Computed values

At the HSE06+D3(BJ) level, C4HClN2S2 (P21/c) (remark: without LO-TO splitting) shows a top zone-centre optical mode of 3201 cm-1. According to DFT-PBEsol, LaMgAl4 (F-43m) (remark: without LO-TO splitting) has a top zone-centre optical mode of 364 cm-1. According to HSE12s, CsCl-type TaMo (remark: without LO-TO splitting) has a top zone-centre optical mode of 232 cm-1. According to MACE-MPA-0 (machine-learned potential), MnCo₂Pd₄Pt (Fmm2, No. 42) (remark: without LO-TO splitting) has a top zone-centre optical mode of 212 cm-1. According to DFT-PBEsol, Zr3Bi2Ga (Cmcm) (remark: without LO-TO splitting) has a top zone-centre optical mode of 205 cm-1. At the PET-MAD-S 1.6 (machine-learned potential) level, LaGaPBi (C222₁, No. 20) (remark: without LO-TO splitting) shows a top zone-centre optical mode of 244 cm-1. According to PET-OMAD-S (machine-learned potential), ordered In₀.₅Al₀.₅Sb (R3m, No. 160) (under biaxial strain of +1% in the (0001) plane) (remark: without LO-TO splitting) has a top zone-centre optical mode of 306 cm-1. According to MACE-MPA-0 (machine-learned potential), Fe₁₄CoPt (I4/mmm, No. 139) (remark: without LO-TO splitting) has a top zone-centre optical mode of 268 cm-1. According to DFT-PBEsol, AuAlSiSe4 (I-4) (remark: without LO-TO splitting) has a top zone-centre optical mode of 416 cm-1. According to PET-OMat-S (machine-learned potential), HfTaW2C4 (C2/m) (remark: without LO-TO splitting) has a top zone-centre optical mode of 688 cm-1. According to MACE-MPA-0 (machine-learned potential), Ca₂Ni₆GaC (R3̄m, No. 166) (remark: without LO-TO splitting) has a top zone-centre optical mode of 592 cm-1. According to PET-OMat-S (machine-learned potential), Y₂Ag₂Al₃ (C2/m, No. 12) (remark: without LO-TO splitting) has a top zone-centre optical mode of 340 cm-1. According to DFT-PBEsol, Mg₄SSeTe₂ (P4̄m2, No. 115) (remark: without LO-TO splitting) has a top zone-centre optical mode of 326 cm-1. According to PET-MAD-S 1.6 (machine-learned potential), Hf₂Au₂Al₃Ga (Fmmm, No. 69) (remark: without LO-TO splitting) has a top zone-centre optical mode of 325 cm-1. According to PET-OMAD-S (machine-learned potential), AgSn₂InTe₄ (P2/m, No. 10) (remark: without LO-TO splitting) has a top zone-centre optical mode of 135 cm-1. At the DFT-PBEsol level, RbNa₂Cu₃P₂ (R3̄m, No. 166) (remark: without LO-TO splitting) shows a top zone-centre optical mode of 386 cm-1. At the MACE-MPA-0 (machine-learned potential) level, CrAu₈ (I4/mmm, No. 139) (remark: without LO-TO splitting) shows a top zone-centre optical mode of 163 cm-1. At the DFT-r2SCAN level, Ba₂Si₃O₈ (P2₁, No. 4) (under biaxial strain of -1.5% in the (001) plane) (remark: without LO-TO splitting) shows a top zone-centre optical mode of 1167 cm-1. According to rVV10, C4H11NO2Se (Pmn21) (remark: without LO-TO splitting) has a top zone-centre optical mode of 3218 cm-1. According to DFT-PBEsol, Co4CuAl5 (P4/mmm) (remark: without LO-TO splitting) has a top zone-centre optical mode of 414 cm-1. According to DFT-PBEsol, BaYAlO₄ (I4mm, No. 107) (remark: without LO-TO splitting) has a top zone-centre optical mode of 732 cm-1. According to SevenNet-l3i5 (machine-learned potential), CdAuGa (Pnma, No. 62) (remark: without LO-TO splitting) has a top zone-centre optical mode of 140 cm-1. According to DFT-HSE06, YHgPb (P6₃mc, No. 186) (remark: without LO-TO splitting) has a top zone-centre optical mode of 157 cm-1. According to PET-OMat-S (machine-learned potential), V5Fe (Cmmm) (remark: without LO-TO splitting) has a top zone-centre optical mode of 305 cm-1. According to SevenNet-l3i5+D3(BJ) (machine-learned potential), CaPO3 (R-3) (remark: without LO-TO splitting) has a top zone-centre optical mode of 711 cm-1. At the SevenNet-l3i5 (machine-learned potential) level, Hf₂Co₃NiSi₄ (C222, No. 21) (remark: without LO-TO splitting) shows a top zone-centre optical mode of 485 cm-1. At the Stillinger-Weber (force field) level, Cd3HgS2Te2 (R3m) (remark: without LO-TO splitting) shows a top zone-centre optical mode of 349 cm-1. At the MACE-MPA-0 (machine-learned potential) level, W2Ru5Ir (Amm2) (remark: without LO-TO splitting) shows a top zone-centre optical mode of 206 cm-1. According to PET-OMat-S (machine-learned potential), Cs₂K₂HfSe₄ (C222, No. 21) (remark: without LO-TO splitting) has a top zone-centre optical mode of 232 cm-1. At the PET-OMat-S (machine-learned potential) level, Y4AlS3 (I4/mmm) (remark: without LO-TO splitting) shows a top zone-centre optical mode of 327 cm-1. According to rVV10, NiOF3 (C2/m) (remark: without LO-TO splitting) has a top zone-centre optical mode of 1573 cm-1. At the MACE-MPA-0 (machine-learned potential) level, CrRu₂MoN₄ (P3m1, No. 156) (remark: without LO-TO splitting) shows a top zone-centre optical mode of 527 cm-1.